{"formula": "MoW3O12", "sg": "P4, tetragonal", "case": "(100)-plane biaxial strain: -1%", "xc": "PET-OMat-S (machine-learned potential)", "strain energy per atom [meV/atom]": 2.134, "mean in-plane stress σ_∥ (positive = tensile) [GPa]": -2.438}
{"formula": "arsenopyrite (iron arsenic sulfide)", "case": "applied [100]–[010] shear of +6.75%", "xc": "WC", "strain energy per atom [meV/atom]": 27.90, "shear component of the stress tensor [GPa]": 9.264}
{"formula": "W3Ge2Si4", "sg": "Cm, monoclinic", "case": "(100)-plane biaxial strain: +0.75%", "xc": "PET-OMat-S (machine-learned potential)", "strain energy per atom [meV/atom]": 2.332, "mean in-plane stress σ_∥ (positive = tensile) [GPa]": 3.415}
{"formula": "NiAs-type MnSe", "sg": "P63/mmc", "case": "+3% biaxial strain in the (0001) plane", "xc": "SevenNet-l3i5 (machine-learned potential)", "strain energy per atom [meV/atom]": 12.61, "mean in-plane stress σ_∥ (positive = tensile) [GPa]": 3.492}